First-principles data

Within r2SCAN+rVV10, hexagonal FrAs4O6I in P6/mmm, no. 191 is found to have an electron effective mass of 0.41 mₑ.

ScMg3Zn4 in I4/mmm was studied in DFT (r2SCAN), where its intensity reflection coefficient at 450 nm equals 61 %, its intensity reflection coefficient at 550 nm equals 67 %, its intensity reflection coefficient at 633 nm equals 71 % and its intensity reflection coefficient at 650 nm equals 71 %.

rhombohedral BaCaPtAl in R3m, no. 160 was studied in r2SCAN+rVV10, where its lightness (L*) equals 80, its CIELAB red-green coordinate a* equals 1, its CIELAB b* equals 5 and its colour coordinate C* (CIELAB) equals 5.

Mn3RuIr12 in P4/mmm was studied in DFT (r2SCAN), where its first-neighbor distance r(Ir–Ir) equals 2.69 Å, its nearest-neighbour bond length d(Mn–Ir) equals 2.69 Å and its nearest-neighbour bond length d(Ru–Ir) equals 2.69 Å.

Within r2SCAN+U, monoclinic LiCuCo3O8 in C2/m, no. 12 is found to have a volume of 10.2 Å³ per atom.

cubic Ag3Bi4O12 in Im-3, no. 204 was studied in DFT (r2SCAN), where its volume-normalised absorption cross-section of a small spherical particle in water over 400–700 nm equals 24 μm²/μm³ and its volume-normalised absorption cross-section of a small spherical particle in water over 700–1350 nm equals 13 μm²/μm³.

Within DFT (r2SCAN), Y4Mg in I4/mmm is found to have a magnetization M of 0.24 Bohr magnetons per atom.

Within r2SCAN+U+rVV10, monoclinic LiFe2I6 in C2/c, no. 15 is found to have a magnetization M of 0.00 Bohr magnetons per atom.

monoclinic Ba2Ag3Sb5 in C2/c, no. 15 was studied in r2SCAN+rVV10, where its average Bader charge of Ba equals 1.34 e, its average Bader charge of Ag equals -0.27 e and its average Bader charge of Sb equals -0.38 e.

Within DFT (r2SCAN), orthorhombic Li6Au5Cd in Immm, no. 71 is found to have an imaginary part of the interband dielectric function at 3 eV of 4.1 and an imaginary part of the interband dielectric function at 5 eV of 2.8.

Within DFT (r2SCAN), monoclinic SrNiN3 in C2/m, no. 12 is found to have a first-order pressure coefficient of the electronic gap of -21.2 meV/GPa, a calculated bandgap volume deformation potential αV of 0.90 eV, a calculated logarithmic volume derivative of the minimum direct bandgap of 1.24 eV and an inverse volume compressibility of 42.3 GPa.

Within DFT (r2SCAN), monoclinic Cr5C2 in C2/c, no. 15 is found to have an average Bader volume of Cr of 9.7 Å^3 and an average Bader volume of C of 9.6 Å^3.